Simulation summary

Task: estimate the PBEsol on HSE06 geometries result for a gallium–magnesium defect pair (Ga_{Al}–Mg_{Al}) in θ-Al2O3 (space group C2/m) (charge +1, spin 1, on the Al site with 4 O at a mean 1.77 Å and the Al site with 6 O at a mean 1.93 Å, about C1 symmetry, nucleus: O with 3 Al at 1.77 to 1.87 Å, 5.03 Å from the atom with the most spin).
Answer: isotropic ¹⁷O hyperfine coupling a -3.67 MHz, axial ¹⁷O hyperfine coupling b (A∥ = a + 2b) -6.04 MHz, quadrupole coupling eQVzz/h of ¹⁷O 2.93 MHz and net spin on the atom (in its Voronoi cell) 0.076 electrons

Task: estimate the harmonic transition-state theory on rev-vdW-DF2 result for the reaction Rh(acac)(cod)* → Rh(cod)* + acac* on Rh(211) precovered with 5.6 Al per nm² (1.78 nm² cell, acac: acetylacetonate, cod: 1,5-cyclooctadiene) (remark: this method missed its lab check on clean surfaces' barriers; no saddle was found on the path; may be too fast, as any rise to the separated fragments isn't counted).
Answer: log10 of the reaction probability per collision from the gas (300 °C) 0.0

Q: What does LAK on r²SCAN geometries give for an O atom (bonded to 2 Ga and 1 Zn; 3.51 Å from the defect) at an O vacancy (charge 0; the missing O was bonded to 2 Ga and 1 Zn; nearest metals Ga at 1.5 Å, Zn at 1.8 Å, In at 2.5 Å, Ga at 3.0 Å and Zn at 3.2 Å) in amorphous multicomponent oxide with In, Ga and Zn cations in a mole ratio of 2:3:1 (remark: such values missed their lab check; a learned potential made the glass)?
A: The quadrupole coupling C_Q of ¹⁷O is 5.80 MHz.

Q: What does harmonic transition-state theory on optB88-vdW//rev-vdW-DF2 give for the step TiI4* + Al* → TiI3* + AlI* on Al-terminated Al3Ti(110) at a pre-existing Al coverage of 17.1 per nm² (1.4 nm² cell) (remark: the same calculation in rev-vdW-DF2 missed its lab check on clean surfaces' barriers; an adsorbed state may be short-lived; it may split as it lands; the surface itself rearranges; the layer rearranges into a higher form than its reference, and a lower one may exist; only an estimate, as no saddle converged; may be too fast, as any rise to the separated fragments isn't counted)?
A: The log10 of the forward rate constant in s⁻¹ (200 °C, per site at unit coverages) is 11.9, the log10 of the forward rate constant in s⁻¹ (300 °C, per site at unit coverages) is 12.0 and the log10 of the forward rate constant in s⁻¹ (400 °C, per site at unit coverages) is 12.0.